Calculated properties

orthorhombic Ir₂CrO₇ [Cmc2₁, No. 36] was studied in r2SCAN+rVV10, where its V/N equals 10.7 Å3/atom.
orthorhombic Mo₂SrO₇ [Cmc2₁, No. 36] was studied in r2SCAN meta-GGA, where its V/N equals 13.5 Å3/atom.
Within r2SCAN meta-GGA, monoclinic Ba₃CS [C2/m, No. 12] is found to have a volumetric mass density of 3.71 g/cc, an energy relative to competing phases of 72 meV per atom, a cohesive energy of 4.28 eV per atom and a density of states at the Fermi level of 0.66 per eV per atom.
Within r2SCAN meta-GGA, bct5 Si (no spin) is found to have a volumetric mass density of 2.67 g/cc, a cohesive energy of 4.30 eV per atom and a density of states at the Fermi level of 0.297 per eV per atom. Experimentally, Si (Fd-3m) has a density of 2.33 g/cm³ (bulk). Experimentally, Si (diamond, Fd-3m) has a cohesive energy of 4.64 eV per atom (0 K).
orthorhombic FeCsO₂ [Pnma, No. 62] was studied in r2SCAN+U, where its enthalpy of formation equals -1.78 eV per atom.
Within SCAN, monoclinic NbBiO₄ [C2, No. 5] is found to have an enthalpy of formation of -2.09 eV per atom.
Within r2SCAN meta-GGA, the (10-10) surface of Co3Si [P63/mmc] is found to have an electron work function of 4.73 eV.
Within PET-OMat, harmonic, on a structure that the potential relaxed and DFT didn't, orthorhombic Cu₃V₅Nb₂ [Pmma, No. 51] is found to have a wavenumber of the lowest-lying q = 0 optical phonon computed with an ML potential (negative for an unstable mode) of 17 cm-1, an ω_max(Γ) (MLIP, no LO-TO splitting) of 344 cm-1, a lowest vibrational wavenumber among modes that double the unit cell (machine-learned force field, negative when imaginary) of 8 cm-1, a largest imaginary phonon frequency from a machine-learning potential (given as negative, 0 if none) of 0 cm-1, a MLIP maximum phonon frequency of 344 cm-1 and a MLIP-predicted mean phonon wavenumber of 185 cm-1.
Within HSE06 hybrid DFT, orthorhombic Ga₂PtCoO₆ [Ibca, No. 73] is found to have a calculated band gap Eg of 2.63 eV.
cubic BeCoFe₂ [F4̄3m, No. 216] was studied in r2SCAN meta-GGA, where its enthalpy of formation equals -0.03 eV per atom.
rhombohedral In₂NiGeO₆ [R3, No. 146] was studied in r2SCAN+U, where its maximum atomic magnetic moment μ_max equals 1.71 μ_B, its net magnetization equals 0.00 T and its E(lowest non-FM order) − E(FM) equals -1 meV per magnetic atom.
tetragonal CaBa₄Ge [P4/nmm, No. 129] was studied in r2SCAN meta-GGA, where its volumetric mass density equals 3.71 g/cc, its cohesive energy equals 2.60 eV per atom and its density of states at the Fermi level equals 0.60 per eV per atom.
Within r2SCAN meta-GGA, rhombohedral Co₇H [R3̄m, No. 166] is found to have a magnetic moment per atom of 1.56 μ_B/atom.
tetragonal SnBiBa₃O₄ [I4/mmm, No. 139] was studied in r2SCAN meta-GGA, where its volumetric mass density equals 5.64 g/cc, its energy relative to competing phases equals 263 meV per atom and its cohesive energy equals 4.58 eV per atom.
triclinic VAg₂CaO₄ [P1̄, No. 2] was studied in r2SCAN+U, where its V/N equals 13.7 Å3/atom.
B2O3 [P21/m] was studied in r2SCAN meta-GGA, where its volumetric mass density equals 3.25 g/cc, its energy relative to competing phases equals 99 meV per atom and its cohesive energy equals 6.63 eV per atom. Measurements on B2O3 (amorphous) find a density of 1812 kg/m³, or 1.812 g/cm³ (298 K). Measurements on B2O3 (phase not stated) find a cohesive energy of 3145.7 kJ/mol (298 K, enthalpy of atomisation at 298.15 K).
Within r2SCAN meta-GGA, rhombohedral Ru₁₃Cr₃Si₁₆ [R3, No. 146] is found to have a volumetric mass density of 7.72 g/cc, an energy relative to competing phases of 17 meV per atom, a cohesive energy of 5.80 eV per atom and a density of states at the Fermi level of 0.30 per eV per atom.
Within r2SCAN meta-GGA, orthorhombic AlNi₂Ba [Pnma, No. 62] is found to have an enthalpy of formation of -0.12 eV per atom.
Within r2SCAN meta-GGA, monoclinic Au₅O₄B [C2/c, No. 15] is found to have a V/N of 15.7 Å3/atom.
Within r2SCAN meta-GGA, cubic ZnO [I4̄3m, No. 217] is found to have a magnetic moment per atom of 0.00 μ_B/atom. Experimentally, ZnO (P63mc) has a saturation moment per atom of 0.0045 μB (298 K, defect-induced magnetism, 480 nm thick film, maximum versus thickness; bulk is diamagnetic, SQUID magnetometry).
Within derived from the RPA on formation and cohesion (on r2SCAN's orbitals), orthorhombic Sc₃S₄ [Cmmm, No. 65] is found to have a gravimetric heat of formation (RPA, exothermic positive) of 5.553 kJ/g.
triclinic W₂SrH₆ [P1̄, No. 2] was studied in a learned potential, on a structure that the potential relaxed and DFT didn't, where its V_MLIP (MLIP-relaxed geometry, not DFT-relaxed) equals 8.97 Å3/atom, its formation energy from a machine-learning potential on its own relaxed structure without DFT relaxation equals -0.061 eV per atom and its MLP-predicted formation energy with respect to competing phases for a structure relaxed by the MLP only, without DFT equals 158 meV per atom.
Within r2SCAN meta-GGA, monoclinic RbN [P2₁/m, No. 11] is found to have a V/N of 38.5 Å3/atom.
tetragonal RaTe₃ [P4bm, No. 100] was studied in AFQMC on cohesion (with the RPA's size correction), where its cohesive energy from auxiliary-field quantum Monte Carlo equals 3.16 eV per atom and its correlation share of E_coh equals 59 %.
SrF2 [Amm2] was studied in r2SCAN meta-GGA, where its calculated band gap Eg equals 7.97 eV.
trigonal SnGeC [P3̄, No. 147] was studied in r2SCAN meta-GGA, where its V/N equals 22.3 Å3/atom.
Within PBEsol+DMFT at 600 K with a fixed double counting, tetragonal Ga₆Co₇Cr₃ [P4̄m2, No. 115] (double counting: fixed, kelvin: 600) is found to have a magnetic-ion contribution to the states at the poorer edge of the DMFT gap (0 if there is no gap or a wide band sets it) of 0.00 %.
LiBa2TcO6 [Fm-3m] was studied in r2SCAN meta-GGA, where its clamped-ion permittivity ε∞ computed with the r2SCAN functional equals 4.91.
tetragonal TiSi [I4₁/amd, No. 141] was studied in r2SCAN meta-GGA (remark: the crystal is unstable), where its −ΔE_rxn for H₂ uptake equals 0.15 eV per molecule.
Within r2SCAN+rVV10, tetragonal Mo₂La₂Te₅ [P4/mmm, No. 123] is found to have a maximum atomic magnetic moment μ_max of 0.93 μ_B, a net magnetization of 0.00 T, an absolute value of the spin polarization at EF of 0.00 % and an E(lowest non-FM order) − E(FM) of -82 meV per magnetic atom.
Within r2SCAN meta-GGA, cubic Ni₆Mg₂Si₅ [Pm3̄, No. 200] is found to have a magnetic moment per atom of 0.00 μ_B/atom.
Within r2SCAN meta-GGA, orthorhombic ZrYO₂N [Ibca, No. 73] is found to have a modulus of rigidity (G) of 77 GPa and a modulus of elasticity of 201 GPa.